Computed values

[HSE06] Ho4Zr3O12 in P-1 (remark: 4f levels left out): calculated least direct gap = 5.99 eV
[r2SCAN+rVV10] hexagonal PbTe in P6_3/mmc, hexagonal: elastic constant (C11) = 58.3 GPa, elastic constant (C12) = 30.2 GPa, elastic constant (C13) = 35.6 GPa, elastic constant (C33) = 79.2 GPa, elastic constant (C44) = 38.7 GPa
[r2SCAN] triclinic RhNiSe6 in P-1, triclinic: energy above hull = 83 meV/atom, cohesive energy = 3.41 eV/atom, density = 5.73 g/cm³
[r2SCAN shifted to the HSE06 gap] B20 RuSi: direct absorption at 589 nm = 33 per μm, efficiency of an ideal solar cell 0.5 μm thick by direct absorption = 22.4 %
[r2SCAN] orthorhombic Hf2K2O5 in Pnna, orthorhombic: energy above hull = 5 meV/atom, cohesive energy = 6.30 eV/atom, density = 6.33 g/cm³, formation energy with spin-orbit coupling = -3.115 eV/atom
[r2SCAN] CaPtAl2 in R3m: electrons per atom (filled shells, Pt 5d) = 9.1, band centre from the Fermi level (filled shells, Pt 5d) = -4.06 eV, electrons per atom (filled shells, Al 3p) = 2.5, band centre from the Fermi level (filled shells, Al 3p) = -3.05 eV
[HSE06] KAlSi3O8 in P-1: calculated least direct gap = 6.91 eV, calculated band gap with spin-orbit coupling = 6.83 eV
[r2SCAN] hexagonal AlPt2Pa in P6_3/mmc, hexagonal: field gradient Vzz (Al) = 2.80 ×10²¹ V/m², field gradient's asymmetry (Al) = 0.00, quadrupole coupling size (Al) = 9.94 MHz, highest NQR line (Al) = 2.98 MHz
[r2SCAN+rVV10 shifted to the HSE06 gap] SrAu2SiSe4 in I222: refractive index at long wavelengths = 2.67, electronic permittivity = 7.13, refractive index at 589 nm = 2.92, birefringence at long wavelengths = 0.246, birefringence at 589 nm = 0.301, onset of direct absorption at 1 per μm = 2.57 eV
[r2SCAN] tetragonal Mn5V4Si in P4/mmm, tetragonal: mean interband ε2 from 800 to 2500 nm = 29
[r2SCAN] monoclinic Pt3Fe5 in C2/m, monoclinic: calculated band gap with spin-orbit coupling = 0.00 eV
[r2SCAN] tetragonal Zn5La2Si3 in P-4m2, tetragonal: formation energy = -0.40 eV/atom
[r2SCAN] tetragonal Fe2LaP2 in I4/mmm, tetragonal (remark: metallic, and in good metals electrons carry most of the heat): bulk over shear modulus = 1.73, longitudinal sound speed = 5.26 km/s, transverse sound speed = 3.01 km/s, mean sound speed = 3.34 km/s, Debye temperature = 388 K, minimum lattice thermal conductivity = 0.95 W/(m K)
[r2SCAN] PtSnSb in P2/m: permittivity at 633 nm (ε1) = 5.8, permittivity at 633 nm (ε2) = 19
[r2SCAN+rVV10] monoclinic Y2CeI6 in C2/m, monoclinic: electron mass (along b) = 0.44 m_e
[r2SCAN] rhombohedral ZrHf2Sc in R3m, rhombohedral: mean Bader basin volume (Sc) = 14.8 Å³, mean Bader basin volume (Hf) = 28.1 Å³, mean Bader basin volume (Zr) = 20.4 Å³